First-principles data

orthorhombic HfO2(100) slab supported on non-crystalline SiO2, Si atom (bonded to 4 O at 1.59 to 1.64 Å; bonded to the added O; 0.5 Å into the amorphous SiO2 from the interface) at interstitial O (charge -2; 0.6 Å into the amorphous SiO2 from the interface) in a stack by HSE06 ΔSCF (remark: atoms' shifts narrowly missed their lab check; one small model of the interface; the frozen core made Si's shifts 12% too large in test molecules) -> Si 2p BE shift (reference: mean peak position inside the amorphous SiO2, defect absent) -1.78 eV